| formula | space group | system | theory | remark | result |
|---|---|---|---|---|---|
| Rb2U2O7 | P21/c | (001) surface, ending in half a plane of O over O and O, from the bulk band edges | HSE06 | - | E_vac − E_CBM 2.4 eV |
| beta-Mo2NdO8Rb | - | Zr substitutional on Nd, in the growth that favours it most | r²SCAN with HSE06 band edges | further charges may be stable | formation energy (EF = Eg/2) -0.24 eV |